Computed values

HSE06+D3 predicts that CSe2 (space group Pnma) (remark: without LO-TO splitting) has a top optical phonon of 1332 cm-1.

MACE-MPA-0 (machine-learned potential) gives orthorhombic WAu<sub>5</sub>Pd<sub>2</sub> (space group Fmmm) (remark: without LO-TO splitting) a top optical phonon of 166 cm-1.